Computed values

We ran vdW-DF-C09 on Co3Cu2NiAl6 [Pm] (remark: doubtful: it includes the strain energy of another functional's geometry) and found that its energy of mixing ΔE_mix (reference states: Co5NiAl6 and Cu5NiAl6, both in space group P2/m) is -13.24 meV per atom.